1. YRuPO (P4/nmm): r2SCAN lattice constant a 3.964 Å, lattice constant c 7.934 Å, density 6.311 g/cm³, mean distance to the nearest neighbour 2.278 Å, shortest distance from Ru to its first shell of neighbours 2.308 Å, longest distance from Ru to its first shell of neighbours 2.308 Å
2. tetragonal scheelite BiVO4 (I41/a): HSE06 lattice constant a 5.110 Å, lattice constant c 11.63 Å, density 7.083 g/cm³, mean distance to the nearest neighbour 1.830 Å, shortest distance from O to its first shell of neighbours 1.710 Å, longest distance from O to its first shell of neighbours 1.710 Å; vs observed: a = 5.147, c = 11.722 Å (tetragonal scheelite type); BiVO4 (pucherite, Pbcn): density = 6.57 g/cm³ (calculated from X-ray cell)
3. weberite-type La3TaO7 (Cmcm): r2SCAN lattice constant a 11.19 Å, lattice constant b 7.577 Å, lattice constant c 7.776 Å, density 7.149 g/cm³, mean distance to the nearest neighbour 2.161 Å
4. Y4Hf3Ti3O18 (Cm): r2SCAN lattice constant a 16.65 Å, lattice constant b 5.547 Å, lattice constant c 9.618 Å, density 6.059 g/cm³, mean distance to the nearest neighbour 2.003 Å, β of the conventional cell 125.3 °